First-principles data

Formula & System & Theory & Remark & Result \\
\hline
silanol-terminated SiO$_2$(101) in the α-cristobalite structure, α$_{OH}$ = 4.9 OH/nm² (single silanols only) & reaction O-H* + AlMe3 → O-AlMe2* + CH4 (first ligand exchange), 1.63 nm² slab cell & rev-vdW-DF2//r²SCAN+rVV10 & r2SCAN+rVV10 missed its lab check on barriers & barrier height referenced to the adsorbed state 0.47 eV; TS energy vs. separated reactants -0.46 eV; activation energy of the reverse reaction starting from the adsorbed products 1.97 eV \\
Si(111) with one H bonded to every outermost Si atom & etch step (*Si)Si(OH)3 + H2O(g) → *SiH + Si(OH)4(g) (H2O breaking the last Si-Si back bond), lateral cell area of 1.15 nm² & ωB97M-V//r²SCAN+rVV10 with a CCSD(T) cluster correction & r2SCAN+rVV10 missed its lab check on barriers; the reference surface relaxed to a lower form & E(TS) − E(adsorbed state) 1.51 eV; E$_{TS}$ relative to the separated reactants 1.06 eV; E$_a$,rev (from the adsorbed products) 2.20 eV \\